compound & case & method & remark & result \\
\hline
polar orthorhombic (Pca21) HfO2 with Si on 6.25% of the cation sites, with the dopants filling adjacent cation planes in turn, normal to the polar phase's b axis & stress-free, Hf30Si2O64 cell, single domain, axis 1 the long one and 3 along the polarization as counted from fluorite & LDA & not checked against measurements; uncertain, as one strain is very soft; linear only in small strains & piezoelectric constant d33 -3.6 pm/V; piezoelectric constant d31 -3.8 pm/V; piezoelectric constant d32 -1.1 pm/V; piezoelectric constant d15 -5.5 pm/V; piezoelectric constant d24 8.9 pm/V \\
polar orthorhombic (Pca21) Hf0.5Zr0.5O2 with Gd on 6.25% of the cation sites and compensating vacancies on 1.56% of the O sites & (001) film at -3% biaxial strain, one quasi-random Hf15Zr15Gd2O63 cell, uniform polarization reversal with oxygen crossing the cation planes, through Pbcm & r2SCAN & not checked against measurements & switching barrier 119.3 meV per formula unit; energy of the reversed state relative to the start, with the dopants left in place 2.6 meV per formula unit; spontaneous polarization (half the charge switched along c) 65.5 μC/cm² \\
Pca2_1 HfO₂ (111) slab in vacuum (5 cation layers) & polar axis: c, biaxial strain: +3%, adsorbates: none & one-shot HSE06 on r2SCAN+rVV10 orbitals and geometries & not checked against measurements & energy of the equally strained crystal that it was cut from relative to the bulk monoclinic (P21/c) phase without strain 130.6 meV per cation \\
Fd-3m Si_(1−x)Bi_x with x = 0.781% (3.9×10²⁰ substitutional Bi atoms per cm³) & periodic dopants in charge state q = 0, undoped lattice parameters from r2SCAN, w/o SOC & r2SCAN & not checked against measurements & Fermi level above the conduction band edge 0.156 eV \\
Ga in place of one Al atom in the top plane of the Al-terminated θ-CuAl2(001) surface & - & rev-vdW-DF2 & run without spin, though it may be magnetic & height of Ga above the clean surface's top atoms 0.03 Å; displacement of Ga from the lattice site 0.10 Å; distance from Ga to the nearest Cu 2.53 Å; distance from Ga to the nearest Al 2.59 Å; Bader charge of Ga -0.24 e; largest displacement of a host atom 0.07 Å \\
neutral complex [BiF₂(OH)(H₂O)₂] in water & square pyramidal, singlet & ωB97M-V/SMD//B3LYP-D4 with 12 explicit outer waters & - & total intrinsic atomic orbital charge on the outer waters 0.01 e \\
Pt(111) surface with a cyclopentadienyl adlayer & simulation cell of 1.29 nm² in the surface plane & optB88-vdW//rev-vdW-DF2 & not checked against measurements & mean formation energy per adsorbate (0.8 per nm², against CH4(g) and H2(g)) 4.05 eV; mean formation energy per adsorbate (1.6 per nm², against CH4(g) and H2(g)) 4.20 eV; mean formation energy per adsorbate (2.3 per nm², against CH4(g) and H2(g)) 4.24 eV; mean formation energy per adsorbate (3.1 per nm², against CH4(g) and H2(g)) 4.47 eV \\
splitting of a free ReI₄ molecule into neutral ReI₃ and I fragments & - & CCSD(T)//ωB97X-D3(BJ) & not checked against measurements & bond dissociation energy at 0 K 2.06 eV \\